fcc Pt(100) grown on cubic Mo₃Ge(100), coincidence cell 3
functional: r2SCAN+rVV10
ideal work of separation (W_sep): 5.24 J m-2
d_min (film–substrate): 2.42 angstrom
work function of Pt minus that of Mo₃Ge: 1.76 eV